Calculated properties

Calculations on a surface Rh atom (bonded to 9 Rh, and to O of the adsorbate; 0.1 Å above the adsorbate-free surface's top heavy atom; one of 4 alike) beside reacted H2O2 (split into O (on Rh) and H2O (on Rh)) on adsorbate-free Rh (111) facet (adsorbed at a surface density of 1.01 × 10¹⁴ per cm²) with PBEsol ΔSCF on r2SCAN+rVV10 geometries (remark: other products may be lower) yield an EB(Rh 3d5/2) (EF = 0, calibrated to one experimental line) of 307.10 eV and a binding energy offset of the rhodium 3d5/2 photoemission peak from the substrate's own peak of -0.12 eV.